α-cristobalite SiO2(101) with 4.9 single silanols per nm², band of the Si-I stretch of I bonded to Si (mixed with the skeletal bend at SiH2 bonded to I and O; one mode per cell) at the reacting site before the step O-SiH2I* + H2O → O-SiH2(OH)* + HI (earlier: SiH2I2 binds at O-H and loses I as HI), 1.6 nm² cell / rev-vdW-DF2 / bond length averaged over the stretching bonds: 2.487 Å